crystal & symmetry & system & functional & remark & result \\
\hline
MgAl2O4 spinel & Fd-3m & Pb on Al's site & DD-RSH-CAM & - & distance between Pb and its nearest neighbor O in the +1 charge state 2.09 angstrom; Pb dopant offset from the lattice site at q = +1 0.00 angstrom; distance between Pb and its nearest neighbor O in the -1 charge state 2.33 angstrom; Pb dopant offset from the lattice site at q = -1 0.10 angstrom; distance between Pb and its nearest neighbor O in the -2 charge state 2.36 angstrom; Pb dopant offset from the lattice site at q = -2 0.00 angstrom \\
rutile GeO2 & P42/mnm & Pb on Ge's site & DD-RSH-CAM & this charge state isn't settled & distance between Pb and its nearest neighbor O in the +2 charge state 1.95 angstrom; Pb dopant offset from the lattice site at q = +2 0.47 angstrom \\